First-principles data

We ran r2SCAN+rVV10 on the reaction GeCl4(g) → GeCl3* + Cl* (dissociative adsorption; the two halves go to facing atoms of two dimer rows) at whichever two nearby dimer atoms give the lowest path (bare Ge and bare Ge) on clean Ge(001)-2×1 (2.56 nm² cell) (remark: this method missed its lab check on barriers; a barrierless path may exist) and found that its activation energy from the adsorbed state is 0.19 eV, its TS energy vs. separated reactants is -0.27 eV, its reverse barrier height E<sub>b</sub>,rev is 1.79 eV and its E<sub>a</sub>,overall (largest energy increase from any state to a later one) is 0.19 eV.